DFT results

formula  symmetry  case  method  remark  surface energy σ [J/m^2]
CuAl3(10-10)  P-3m1, no. 164  9.6 Å thick film  PBE+D3(BJ)  doubtful: it includes the strain energy of another functional's geometry  1.1